DFT results

ωB97M-V//ωB97X-D3(BJ) predicts that gaseous TaCl3(acac) (name: (acetylacetonato)trichlorotantalum) (remark: not checked against measurements) has a first adiabatic ionization energy of 6.14 eV.
RPBE//rev-vdW-DF2 gives the reaction Ru(Me-amd)2(CO)2* → Ru(CH3NC(CH3)NCH2)(Me-amd)(CO)2* + H* on Ru(10-15) (Me-amd: N,N'-dimethylacetamidinate) (remark: DFT didn't follow the whole path) an activation energy from the adsorbed reactant of 0.93 eV and a TS energy vs. gas-phase reactant of -0.96 eV.
r2SCAN predicts that an O atom (bonded to 2 Ga and 1 Zn; 3.23 Å from the defect) at an O vacancy (charge 0; the missing O was bonded to 1 In, 1 Ga and 2 Zn; nearest metals Ga at 1.5 Å, Zn at 1.5 Å, Zn at 2.3 Å, In at 2.7 Å and Ga at 3.4 Å) in amorphous indium gallium zinc oxide with an atomic ratio of In:Ga:Zn = 1:3:2 (remark: not checked against measurements; a learned potential made the glass; with the core hole its sign may differ) has an initial-state O 1s binding energy relative to the average for oxygen in the defect-free film of 0.07 eV and a ΔE$_B$(O 1s, initial state) with respect to the same site in the defect-free cell of -0.17 eV.
r²SCAN+rVV10 + transition-state theory with a kT/h prefactor predicts that an N dangling bond (backed by two Si) near the interface of nitrided SiO2 on Si0.75Ge0.25(110) strained to Si (0.3 Å into the amorphous SiO2 from interface 2, total charge 0, reaction: N• + H2 → N-H + H) (remark: one path at one site in one model; the released atom ends up bonded, not free; not checked against measurements) has a common logarithm of the zero-point-corrected back-reaction rate in s⁻¹ at 125 °C of -2.8 and a common logarithm of the zero-point-corrected back-reaction rate in s⁻¹ at 400 °C of 3.8.